Crystal; Space group; Case; Method; Remark; Result; measured
Pt2STe; R3m; sheet, 2 layers; LDA; -; cleaving energy 0.7 J/m²; -
cubic Fe; Fm-3m, cubic; (001)-oriented surface, 15.3 Å thick layer; PBEsol; doubtful; electron work function 5.0 eV; Fe (Im-3m): work function = 4.4 eV ((001) face, approximate value)
CoNi3Si8; Pm-3m; neutral Si-on-Ni antisite, 24-atom cell, from the pure elements; PET-OMat-S (machine-learned potential); -; formation energy E_f 3.5 eV; -
MgCu2ZnO4; Pmmm; -; PBEsol; -; "N(E) within ~0.4 eV of EF 0.350 states/eV per atom; Voigt–Reuss–Hill shear modulus 65.63 GPa; VRH-averaged elastic modulus E 176.3 GPa"; -
tetragonal Sr2Co2O5; P4/mmm, tetragonal; N_O defect (site 2 of 2), x_N = 20%; WC; -; "total spin magnetic moment of the cell 4.225 Bohr magnetons; maximum local spin moment 1.829 Bohr magnetons"; -
Al2NP; R-3m; (10-10) surface, 4.6 Å film; revPBE; doubtful: it includes the strain energy of another functional's geometry; surface energy 0.3 J/m²; -
Ta2CS; R-3m; (11-20) surface, 14.6 Å film; r²SCAN; -; N(E) within ~0.2 eV of EF 0.385 states/eV per atom; -
monoclinic LiPS3; C2/m, monoclinic; (110)-oriented surface, 16.9 Å thick layer; PBE; -; IP 6.4 eV; -
monoclinic GdGaO3; C2/m, monoclinic; (001)-oriented surface, 5.8 Å thick layer; PBEsol; -; net magnetization 1.4 μB/atom; -
rhombohedral perovskite LaAlO3; -; -; PBE; -; highest Γ-point phonon frequency of the simulation cell 727.2 cm⁻¹; -
cubic ordered PbSe0.25S0.75; Pm-3m, cubic; -; MACE-MPA-0 (machine-learned potential); -; K0 48 GPa; -
cubic ordered Ba0.25Sr0.75; Fm-3m, cubic; -; WC; doubtful: it includes the strain energy of another functional's geometry; enthalpy of mixing ΔH_mix with respect to pure Im-3m strontium and Im-3m barium 1.866 meV per atom; -